Simulation summary

Al₂GaScN₄ (space group Pmm2, #25), +2% biaxial strain in the (001) plane by DFT (r2SCAN) (remark: without LO-TO splitting) -> top zone-centre optical mode 716 cm-1
Sr2MgAs2 (space group Cmc21) by DFT (r2SCAN) (remark: without LO-TO splitting) -> top zone-centre optical mode 282 cm-1
VMgO₃ (space group Cmcm, #63), +1.6% biaxial strain in the (100) plane, other dimensions held by PET-OMat-S (machine-learned potential) (remark: without LO-TO splitting) -> top zone-centre optical mode 920 cm-1
SnIrTe (space group P2₁/c, #14), -4.5% biaxial strain in the (001) plane, other dimensions held by PET-OMat-S (machine-learned potential) (remark: without LO-TO splitting) -> top zone-centre optical mode 247 cm-1
Co₂MnMg (space group P4/mmm, #123), -1.5% biaxial strain in the (001) plane by hybrid DFT (HSE06) (remark: doubtful: it relaxed to a cell whose proportions differ from the given one's by over 8%; without LO-TO splitting) -> top zone-centre optical mode 252 cm-1
SnCl₃ (space group C2/m, #12), at 4 GPa by PBEsol+D3 (remark: doubtful: the cells may differ in a second way, such as a distortion that only some of them made, so their differences needn't come from the stated change; without LO-TO splitting) -> top zone-centre optical mode 361 cm-1
BaSrO4 (space group Cmmm), +0.5% biaxial strain in the (100) plane by DFT (PBEsol) (remark: without LO-TO splitting) -> top zone-centre optical mode 927 cm-1
WSe₃ (space group Pm3̄m, #221), +1.6% biaxial strain in the (001) plane by SOGGA11 (remark: doubtful: the k-mesh, or the interpolation on it, may be too coarse; without LO-TO splitting) -> top zone-centre optical mode 224 cm-1
SnGaPdLa (space group R3m, #160) by DFT (PBEsol) (remark: without LO-TO splitting) -> top zone-centre optical mode 186 cm-1
MgGaAlSeS2Te (space group P1), -1.6% biaxial strain in the (001) plane by DFT (r2SCAN) (remark: without LO-TO splitting) -> top zone-centre optical mode 429 cm-1
CdLiCl₃ (space group Pm3̄m, #221) by DFT (PBEsol) (remark: without LO-TO splitting) -> top zone-centre optical mode 272 cm-1
Ti₄CP₂N (space group P3̄m1, #164) by DFT (PBEsol) (remark: without LO-TO splitting) -> top zone-centre optical mode 602 cm-1